{"compound": "PtAu2Zn6", "space_group": "Fmmm", "method": "DFT-r2SCAN", "platinum 5d occupation number per atom": 9.4, "EF-referenced center of mass of the occupied Pt 5d partial DOS [eV]": -3.38, "gold 5d occupation number per atom": 9.8, "EF-referenced center of mass of the occupied Au 5d partial DOS [eV]": -5.31, "zinc 3d occupation number per atom": 10, "EF-referenced center of mass of the occupied Zn 3d partial DOS [eV]": -7.78}